Q: What does r²SCAN give for diffusion of interstitial nickel in Pd2Si (P-62m, #189)?
A: The net Bader charge of the Ni atom in the transition state is -0.11 e, the magnetic moment of Ni at the transition state is 0 μ_B, the V_rel (saddle point) is 22.8 Å^3, the d_min(Ni-Si) at the TS is 2.25 Å and the d_min(Ni-Pd) at the TS is 2.54 Å.

Q: What does r²SCAN give for vacancy-mediated nickel diffusion in Nb4N3 (I4/mmm, #139) (occupying the Nb lattice site, associated with a missing Nb atom)?
A: The Bader charge of Ni in the lowest-energy configuration is -0.22 e, the magnetic moment of Ni in the lowest-energy state is 0 μ_B, the relaxation volume in the lowest-energy state is -4.6 Å^3, the nearest nickel-nitrogen separation in the lowest-energy state is 2.41 Å and the nearest nickel-niobium separation in the lowest-energy state is 2.58 Å.

Task: estimate the r²SCAN result for Ni interstitial in a-Nb2O5 (in charge state +2, mean value across supercells) (remark: a learned potential made the glass).
Answer: Bader net charge q_B of Ni at the top of the migration barrier 1.31 e, total spin moment at the transition state (TS) of the hop 2 μ_B, distance between Ni and the closest neighboring atom in the activated state of migration 1.95 Å and strain energy of the amorphous host at the migration saddle point 2.28 eV

Task: estimate the r²SCAN result for diffusion of interstitial nickel in NbSi2 (P6222, #180).
Answer: Bader charge of Ni in the lowest-energy configuration -2.09 e, magnetic moment of Ni in the lowest-energy state 0 μ_B, relaxation volume in the lowest-energy state 15.4 Å^3, nearest nickel-silicon separation in the lowest-energy state 2.08 Å and nearest nickel-niobium separation in the lowest-energy state 2.67 Å

Task: estimate the r2SCAN on r2SCAN+rVV10 geometries result for a surface Ni atom (bonded to 4 Si, and to Cl and W of the adsorbate; 0.3 Å above the adsorbate-free surface's top heavy atom) beside reacted WCl5 (split into Cl4W (on Ni and Si) and Cl (on Si)) on clean NiSi(010) surface (indexed in Pnma with b as the shortest axis) (surface coverage 0.89 nm⁻²) (remark: the thin slab distorts; the surface is metastable, as it has a lower form; other products may be lower).
Answer: ground-state partial charge on Ni from Bader analysis -0.37 e and Ni Bader charge (core-hole state, incl. hole charge) 0.00 e

Task: estimate the r²SCAN result for nickel replacing platinum (Ni_Pt) in PtAl2 (Fm-3m, #225).
Answer: partial charge on nickel from Bader analysis -3.60 e, atomic magnetic moment of nickel 0 μ_B, V_rel -6.5 Å^3 and closest Ni-Al contact 2.46 Å

Q: What does r²SCAN give for Ni interstitial in a-Hf2Si2O5N2 (in charge state 0, mean value across supercells) (remark: a learned potential made the glass)?
A: The Bader net charge q_B of Ni at the top of the migration barrier is 0.30 e, the total spin moment at the transition state (TS) of the hop is 0.0 μ_B, the distance between Ni and the closest neighboring atom in the activated state of migration is 1.91 Å and the strain energy of the amorphous host at the migration saddle point is 0.46 eV.

Task: estimate the r²SCAN result for an additional nickel atom in an amorphous SiBCN matrix containing 8% hydrogen (q = +2, ensemble mean over amorphous models, lowest-energy site in each) (remark: the glass is a bond-switching model; the guest binds to a flaw of the glass in some cells; an electronic state is unsure).
Answer: atoms-in-molecules (AIM) charge on Ni 0.41 e and total spin magnetic moment 0.7 μ_B

Task: estimate the r²SCAN result for vacancy-mediated nickel diffusion in Ti2AlC (P63/mmc, #194) (occupying the Al lattice site, associated with a missing Al atom).
Answer: Bader charge of Ni in the lowest-energy configuration -1.80 e, magnetic moment of Ni in the lowest-energy state 0 μ_B, relaxation volume in the lowest-energy state -4.2 Å^3, nearest nickel-aluminum separation in the lowest-energy state 2.48 Å and nearest nickel-titanium separation in the lowest-energy state 2.72 Å